Calculated properties

According to DFT (r2SCAN), ScZrPSe (space group R3m) has a formation energy from the elements of -1.66 eV atom⁻¹.